First-principles data

| compound | symmetry | functional | result |
|---|---|---|---|
| LiMnInBr4 | P2_1/m, No. 11 | r²SCAN+U+rVV10 | electron effective mass in a direction tilted 3 degrees from the perpendicular to the ab plane 0.94 m0; me*[010] 1.5 m0; effective electron mass at 3° to the a direction 4.5 m0 |
| Tl3PbNi2F9 | P-3m1, No. 164 | r²SCAN+U | in-plane electron effective mass m*ab 0.88 m0; effective mass of electrons along the crystallographic c axis 0.71 m0 |
| GdAg2CrO4 | P-3m1, No. 164 | r²SCAN+U | in-plane electron effective mass m*ab 0.85 m0; effective mass of electrons along the crystallographic c axis 1.9 m0 |
| Rb2LaScS4 | P2/m, No. 10 | r²SCAN+rVV10 | me*[010] 0.60 m0; electron effective mass perpendicular to the bc plane 0.77 m0; effective mass of electrons along the crystallographic c axis 1.1 m0 |
| BaNdFe2O5 | P4/mmm, No. 123 | r²SCAN+U | in-plane electron effective mass m*ab 8.3 m0; effective mass of electrons along the crystallographic c axis 6.7 m0 |
| Fr2GaAlSe4 | C2, No. 5 | r²SCAN+rVV10 | electron effective mass in a direction tilted 9 degrees from the perpendicular to the ab plane 0.25 m0; effective electron mass at 9° to the a direction 0.29 m0; me*[010] 0.37 m0 |
| C26H39Cl2N2O4Sc | C2 | r²SCAN+rVV10 | electron effective mass along an axis tilted 19 degrees from [10−1] 46 m0 |
| Pb3Te2I2 | C2/m, No. 12 | r²SCAN+rVV10 | me*[010] 0.18 m0; electron effective mass m* along a direction tilted 12° from the reciprocal axis a* 0.30 m0; effective mass of electrons at an angle of 12° to the crystallographic c axis 1.0 m0 |
| C9H6CoN6O2 | C2/m | r²SCAN+rVV10 | effective electron mass m*e (∥ [10−1]) 16 m0; electron effective mass along an axis tilted 16 degrees from [101] 35 m0 |
| CsHgAsO4 | P2_1/m, No. 11 | DFT (r2SCAN) | effective electron mass at 7° to the a direction 0.42 m0; me*[010] 0.49 m0; electron effective mass in a direction tilted 7 degrees from the perpendicular to the ab plane 0.81 m0 |
| TlTi2Br6 | C2/m, No. 12 | r²SCAN+U+rVV10 | electron effective mass m* along a direction tilted 3° from the reciprocal axis a* 2.5 m0; me*[010] 2.8 m0; effective mass of electrons at an angle of 3° to the crystallographic c axis 24 m0 |
| NaTl2InCl4 | P2/m | r²SCAN+rVV10 | electron effective mass along an axis tilted 4 degrees from [10−1] 0.39 m0; me*[010] 0.57 m0; electron effective mass along an axis tilted 3 degrees from [101] 0.58 m0 |
| CrTiTaO6 | P4_2nm, No. 102 | r²SCAN+U | in-plane electron effective mass m*ab 2.1 m0; effective mass of electrons along the crystallographic c axis 1.3 m0 |
| Rb3Ce3ThSe8 | R-3m, No. 166 | r²SCAN+rVV10 | in-plane electron effective mass m*ab 12 m0 |
| K6NbTlAs4 | Pnma, No. 62 | r²SCAN+rVV10 | me* along a 1.1 m0; effective mass of electrons along the crystallographic c axis 1.6 m0; me*[010] 2.4 m0 |
| LiVSeS | P6_3mc, No. 186 | DFT (r2SCAN) | in-plane electron effective mass m*ab 1.7 m0; effective mass of electrons along the crystallographic c axis 23 m0 |
| C9H13N3O4 | P-1, No. 2 | r²SCAN+rVV10 | me* along a 3.0 m0 |
| ScSb3S6 | P2_1/m, No. 11 | r²SCAN+rVV10 | effective mass of electrons at an angle of 15° to the crystallographic c axis 0.40 m0; me*[010] 0.68 m0; electron effective mass m* along a direction tilted 15° from the reciprocal axis a* 2.2 m0 |
| MgIn2Po4 | I-42m, No. 121 | r²SCAN+rVV10 | in-plane electron effective mass m*ab 0.042 m0; effective mass of electrons along the crystallographic c axis 0.10 m0 |
| Y3Mn2Sb3O14 | R-3m, No. 166 | r²SCAN+U | in-plane electron effective mass m*ab 0.40 m0; effective mass of electrons along the crystallographic c axis 0.46 m0 |
| Rb2NaAlP2 | Ibam, No. 72 | r²SCAN+rVV10 | me*[010] 0.23 m0; me* along a 0.24 m0; effective mass of electrons along the crystallographic c axis 0.25 m0 |
| SrCuAs | P63/mmc | DFT (r2SCAN) | in-plane electron effective mass m*ab 0.51 m0; effective mass of electrons along the crystallographic c axis 2.8 m0 |
| CaCd3(CO3)4 | R32, No. 155 | DFT (r2SCAN) | in-plane electron effective mass m*ab 0.54 m0; effective mass of electrons along the crystallographic c axis 1.5 m0 |
| Tl3Sc2PuS6 | C2/m, No. 12 | DFT (r2SCAN) | me*[010] 20 m0; electron effective mass along an axis tilted 11 degrees from [10−1] 20 m0; electron effective mass along an axis tilted 3 degrees from [101] 29 m0 |
| CdC2O4·3H2O | P-1, No. 2 | r²SCAN+rVV10 | electron effective mass m* along a direction tilted 21° from the reciprocal axis a* 4.3 m0; electron effective mass along an axis tilted 12 degrees from [101] 10 m0; electron effective mass at 7° from the normal to the ac plane 35 m0 |
| Ca2Sb2O2Se3 | C2/m | DFT (r2SCAN) | electron effective mass m* along a direction tilted 8° from the reciprocal axis a* 0.17 m0; me*[010] 0.36 m0; effective mass of electrons at an angle of 8° to the crystallographic c axis 2.0 m0 |
| RaMnS2 | Cmcm, No. 63 | r²SCAN+rVV10 | me* along a 0.45 m0; me*[010] 0.84 m0; effective mass of electrons along the crystallographic c axis 1.4 m0 |
| CsBaFe2Br8 | P1, No. 1 | r²SCAN+U+rVV10 | me*[010] 15 m0 |
| C8H14CaCl2N6O4 | P-1 | r²SCAN+rVV10 | electron effective mass me* (6° off the b-axis) 13 m0; effective mass of electrons at an angle of 2° to the crystallographic c axis 30 m0 |
| NaBaAgSnSe4 | I-4, No. 82 | r²SCAN+rVV10 | in-plane electron effective mass m*ab 0.25 m0; effective mass of electrons along the crystallographic c axis 0.34 m0 |
| CsK2GaBr4 | Cmcm | r²SCAN+rVV10 | me* along a 0.93 m0; me*[010] 2.8 m0; effective mass of electrons along the crystallographic c axis 4.0 m0 |
| K2CN4O5 | P2_1/c, No. 14 | DFT (r2SCAN) | electron effective mass along an axis tilted 22 degrees from [101] 3.6 m0; me*[010] 5.6 m0; electron effective mass along an axis tilted 18 degrees from [10−1] 17 m0 |